Q: What does r²SCAN-D4/SMD//B3LYP-D4 give for the aqueous cleavage of the Si-H bond of SiH3-H by HF with H3O⁺ (3 further explicit waters, etchant at 1 mol/L, its parts already together, direct path with no adduct) (remark: this method missed its lab check)?
A: The ΔG of the reactant complex vs. separated reactants (25 °C) is 29.1 kJ/mol, the ΔG‡ vs. separated reactants (Si–F formation, Si–H cleavage, 3 H transfers, 25 °C) is 85.6 kJ/mol and the Gibbs energy ΔG of the post-reactive complex relative to the reactants at infinite separation (25 °C) is -41.9 kJ/mol.

Task: estimate the LC-ωPBE-D3(BJ)/SMD//B3LYP-D4 result for ClO⁻-mediated Si–H bond oxidation of the Si model cluster Si(SiH₃)₂(OH)–H in water (1 M etchant, +3 explicit H2O, multi-step oxidation) (remark: this method missed its lab check).
Answer: ΔG of the reactant complex vs. separated reactants (25 °C) 18.3 kJ/mol, G(TS1) − G(separated reactants) for Si–O formation at 25 °C 35.0 kJ/mol, free energy of the adduct intermediate relative to the isolated reactants at 25 °C 32.3 kJ/mol, free energy of the second transition state with respect to the isolated reactants, H–O bond making, Si–H bond breaking and O–Cl bond breaking, 25 °C 95.5 kJ/mol and Gibbs energy ΔG of the post-reactive complex relative to the reactants at infinite separation (25 °C) -402.2 kJ/mol

Task: estimate the HSE result for a vanadium dopant on an aluminum site in alpha-aluminium oxide (charge -1, spin 3/2, about C3 symmetry, nucleus: Al with 6 O at 1.84 to 2.01 Å, 2.78 Å from the atom with the most spin, mean of 3 alike).
Answer: ²⁷Al quadrupolar coupling constant 1.68 MHz, quadrupole asymmetry parameter 0.68, spin density integrated over the atom's Voronoi cell 0.005 electrons, net p-electron spin within the atom's projector augmented-wave sphere -0.001 electrons and d-orbital spin population in the atom's PAW sphere 0.002 electrons

Q: What does r²SCAN give for yttrium on the aluminum site near the interface of a-Al₂O₃ on a-InGa₃Zn₂O₈ (0.2 Å into the amorphous InGa3Zn2O8 from interface 1, at a site bonded to 5 O, Fermi level at the VBM of amorphous InGa3Zn2O8, against hcp Y and fcc Al) (remark: one site in one model; not checked against measurements)?
A: The defect formation energy in charge state 0 is 0.17 eV.

Task: estimate the r²SCAN+rVV10//rev-vdW-DF2 result for the reaction cyclo[C(CH3)N(CH3)SiHN(CH3)]* → SiHN(C(CH3)(NCH3))(CH3)* on Co(0001) (remark: not checked against measurements).
Answer: reaction energy E_rxn, non-interacting separate adsorbates -0.18 eV

Task: estimate the LC-ωPBE-D3(BJ)/SMD//B3LYP-D4 result for the oxidative attack of H₂O₂ on the Si–Si bond of SiH(SiH₃)₂–SiH₃ (a cluster representing silicon) in water (1 M etchant, +4 explicit H2O, multi-step oxidation) (remark: this method missed its lab check; no saddle was found, so a constrained structure stands in for it).
Answer: G(TS1) − G(separated reactants) for Si–O formation at 25 °C 107.0 kJ/mol

Q: What does GGA-PBEsol give for the band of the umbrella of CH3 bonded to N (mixed with the antisymmetric deformation of CH3 bonded to N; 2 modes per cell) at the reacting site after the step SiMe3(NMe2) → SiMe3* + NMe2* on bare α-quartz SiO₂(0001) with a siloxane-bridged termination (in-plane cell area of 1.4 nm²) (remark: not checked against measurements; the product may have lower forms; rough, from few k-points)?
A: The infrared band strength per cell, summed over the two in-plane axes is 3.1 km/mol.

Q: What does RPBE ΔSCF on r²SCAN+rVV10 geometries give for a surface W atom (bonded to 10 W, and to N of the adsorbate; 0.1 Å above the adsorbate-free surface's top heavy atom; one of 3 alike) beside intact adsorbed N2O on pristine tungsten (110) substrate (surface coverage 0.88 nm⁻²) (remark: its lab check passed, but had no case like this; at best metastable, as a reacted form is lower)?
A: The W 4f7/2 binding energy (referenced to the Fermi level, calibrated to one measured line) is 31.30 eV and the W 4f7/2 relative binding energy (substrate line set to zero) is -0.09 eV.

Q: What does r²SCAN give for an interfacial Si dangling bond with two Si and one Ge neighbours at SiO₂ on Si₀.₇₅Ge₀.₂₅(110) coherently strained to Si (0.8 Å into the Si0.75Ge0.25 from interface 2, total charge +1, reaction: Si-H → bare Si + H in a nearby bond) (remark: one path at one site in one model; the products have a lower arrangement; the same calculation in HSE06 missed its lab check)?
A: The final-state energy relative to the neutral passivated site and a hole at the Si₀.₇₅Ge₀.₂₅ valence-band maximum is 1.97 eV.

Q: What does optB86b-vdW on r²SCAN geometries give for silver diffusion by exchange with a vacancy in hexagonal titanium silicocarbide (Ti₃SiC₂) (space group P6₃/mmc) (substitutional on the Si site, paired with V_Si) (remark: the same calculation in r2SCAN missed its lab check)?
A: The diffusion activation energy at constant vacancy concentration is 0.71 eV.

Q: What does rev-vdW-DF2 give for the reaction Ru(Me-amd)2(CO)2* → Ru(Me-amd)(CO)2* + Me-amd* on Ru(0001) precovered with 1.9 Me-amd per nm² (1.59 nm² cell, Me-amd: N,N'-dimethylacetamidinate) (remark: this method missed its lab check on clean surfaces' barriers; the clean surface was searched harder than the layer; it binds differently on the clean surface)?
A: The ETS(covered) − ETS(clean), both relative to the gas phase is 1.38 eV.

Q: What does G₀W₀@r²SCAN + r²SCAN relaxation energies give for the nitrogen interstitial in ζ-niobia (remark: a lower state may be missing; the host's gap is unsure; not converged with the cell's size; not checked against measurements)?
A: The (0/-) acceptor level above the valence band is 2.87 eV.